DFT results

When MoO(acac)2(OH) adsorbed on Mo(110) (acac: acetylacetonate) is calculated with rev-vdW-DF2 (remark: some starts fell apart, so it may be short-lived), the shortest bond from adsorbate Mo to surface Mo is 2.64 Å, the shortest bond from adsorbate C to surface Mo is 2.26 Å, the shortest bond from adsorbate H to surface Mo is 2.08 Å, the shortest bond from adsorbate O to surface Mo is 1.98 Å, the C-H bond length within the adsorbate is 1.15 Å and the longest C-C bond length within the adsorbate is 1.51 Å.